Computed values

According to ωB97X, Cu3AgZn2Si2Te8 [C2, monoclinic] (+1% (010) biaxial strain) has a strong optical absorption onset E_onset at 10 μm⁻¹ of 5.432 eV, a reflectance at 589 nm of 16.56 %, a refractive index at 589 nm of 2.372, a 589 nm extinction coefficient of 0.000, a refractive index at 193 nm of 3.056 and a 193 nm extinction coefficient of 0.968. According to DFT (PBEsol), Mg2Zn2SSe3 [P-42_1m, tetragonal] has a strong optical absorption onset E_onset at 10 μm⁻¹ of 3.279 eV, a reflectance at 589 nm of 22.86 %, a refractive index at 589 nm of 2.829, a 589 nm extinction coefficient of 0.085, a refractive index at 193 nm of 2.160 and a 193 nm extinction coefficient of 1.887. According to DFT (r2SCAN), MgPbP2 [I-42d] (+0.8% uniaxial strain along [001]) has a strong optical absorption onset E_onset at 10 μm⁻¹ of 1.540 eV, a reflectance at 589 nm of 36.09 %, a refractive index at 589 nm of 3.147, a 589 nm extinction coefficient of 1.581, a refractive index at 193 nm of 1.523 and a 193 nm extinction coefficient of 2.174. According to DFT (PBEsol), HfZrSi2O8 [P-42m] (on the lattice of HfZrTi2O8) has a strong optical absorption onset E_onset at 10 μm⁻¹ of 4.270 eV, a reflectance at 589 nm of 17.76 %, a refractive index at 589 nm of 2.437, a 589 nm extinction coefficient of 0.199, a refractive index at 193 nm of 2.695 and a 193 nm extinction coefficient of 0.867. At the DFT (r2SCAN) level, BaBF5 [Pmn2_1, orthorhombic] shows a strong optical absorption onset E_onset at 10 μm⁻¹ of 9.421 eV, a reflectance at 589 nm of 3.639 %, a refractive index at 589 nm of 1.472, a 589 nm extinction coefficient of 0.000, a refractive index at 193 nm of 1.559 and a 193 nm extinction coefficient of 0.000. At the DFT (r2SCAN) level, potassium hafnium oxide (K2Hf2O5) [C2/m, monoclinic] shows a strong optical absorption onset E_onset at 10 μm⁻¹ of 5.902 eV, a reflectance at 589 nm of 8.010 %, a refractive index at 589 nm of 1.790, a 589 nm extinction coefficient of 0.000 and a refractive index at 193 nm of 2.428. According to HSE06+D3, BiSeBr (bismuth selenobromide) [P3m1, trigonal] has a strong optical absorption onset E_onset at 10 μm⁻¹ of 2.984 eV, a reflectance at 589 nm of 26.52 %, a refractive index at 589 nm of 3.123, a 589 nm extinction coefficient of 0.055, a refractive index at 193 nm of 1.041 and a 193 nm extinction coefficient of 2.463. According to hybrid DFT (HSE06), barium yttrium oxide (Ba2Y2O5) [P2_1/c, monoclinic] (cell parameters taken from Ba2Bi2O5) (remark: doubtful: a control may not isolate what it is meant to, or may not be quite as described) has a strong optical absorption onset E_onset at 10 μm⁻¹ of 5.251 eV, a reflectance at 589 nm of 10.66 %, a refractive index at 589 nm of 1.970, a refractive index at 193 nm of 2.637 and a 193 nm extinction coefficient of 0.641.